Calculations on Pb₂GeSe₄O₁₂ (No. 14) with r2SCAN + spin-orbit coupling yield a spin-splitting energy ΔE (VB) of 0.00 meV, a valence-band spin-splitting coefficient α of 0.00 eV Å, a CB spin splitting of 0.00 meV and a conduction-band spin-splitting coefficient α of 0.00 eV Å.
With r2SCAN+rVV10, we obtain for Y2SeBr2 (R-3m) a volume-normalized absorption cross section of a small nanosphere in water (400–700 nm) of 39 μm²/μm³ and a volume-normalized absorption cross section of a small nanosphere in water (700–1350 nm) of 18 μm²/μm³.
Calculations on KMnInF6 (P-31c) with r2SCAN+U yield a formation energy of -2.9 eV/atom.
With HSE, we obtain for Zn2Cr3O8 (P-1) a calculated direct gap Eg^dir of 2.06 eV.